crystal & space group & case & functional & result & experiment \\
\hline
Rb2ZrAs2 & Ibam & - & r²SCAN & density 3.68 g/cc; energy above the lowest-energy combination of other phases -23 meV atom⁻¹; E$_{coh}$ per atom 3.45 eV per atom & - \\
Rb$_2$Se$_2$ & P$\bar{6}$2m & - & r²SCAN & density 3.46 g/cc; energy above the lowest-energy combination of other phases -35 meV atom⁻¹; E$_{coh}$ per atom 2.75 eV per atom & - \\
bronze-phase titanium dioxide & - & - & r2SCAN+rVV10 & density 3.74 g/cc; energy above the lowest-energy combination of other phases 13 meV atom⁻¹; E$_{coh}$ per atom 6.90 eV per atom & density = 3.73 g/cm³ (TiO2(B), monoclinic); TiO2 (rutile, P42/mnm): cohesive energy = 6.6 eV per atom \\
Bi$_6$O$_{12}$U & R$\bar{3}$ & - & r²SCAN & density 8.96 g/cc; energy above the lowest-energy combination of other phases -13 meV atom⁻¹; E$_{coh}$ per atom 4.55 eV per atom & - \\
Ag$_5$Ba & P6/mmm & - & PBEsol & density 8.64 g/cc; energy above the lowest-energy combination of other phases -21 meV atom⁻¹; DOS(E$_F$) 0.56 per eV per atom & - \\
MgCN$_2$ (magnesium cyanamide) & R$\bar{3}$m & - & r²SCAN & density 2.47 g/cc; energy above the lowest-energy combination of other phases -317 meV atom⁻¹; E$_{coh}$ per atom 5.48 eV per atom & - \\
4H-BaMnO3 & P63/mmc & - & r2SCAN+U & density 6.26 g/cc; energy above the lowest-energy combination of other phases 10 meV atom⁻¹ & BaMnO3 (β, hexagonal, P63/mmc): density = 6.07 g/cm³ (pycnometry) \\
BaPtSb & P$\bar{6}$m2 & - & r2SCAN+rVV10 & density 8.57 g/cc; energy above the lowest-energy combination of other phases -52 meV atom⁻¹; E$_{coh}$ per atom 4.79 eV per atom; DOS(E$_F$) 0.60 per eV per atom & - \\
W23RuRh48 & Pm & - & r²SCAN & density 15.00 g/cc; energy above the lowest-energy combination of other phases 11 meV atom⁻¹; E$_{coh}$ per atom 6.51 eV per atom; DOS(E$_F$) 0.56 per eV per atom & - \\
F$_6$GaTa & C2/c & spin-restricted & r²SCAN & density 4.37 g/cc; E$_{coh}$ per atom 5.07 eV per atom & - \\
Rh$_2$Ru & I4/mmm & - & r²SCAN & density 12.45 g/cc; energy above the lowest-energy combination of other phases 9 meV atom⁻¹; E$_{coh}$ per atom 5.72 eV per atom; DOS(E$_F$) 0.93 per eV per atom & - \\
CdGaSbTe & Pmn2$_1$ & - & r2SCAN+rVV10 & density 5.72 g/cc; energy above the lowest-energy combination of other phases 30 meV atom⁻¹; E$_{coh}$ per atom 2.75 eV per atom & - \\